DFT results

Bi2FeO6 (P321) by r2SCAN => density 8.11 g/cm³, cohesive energy 4.12 eV/atom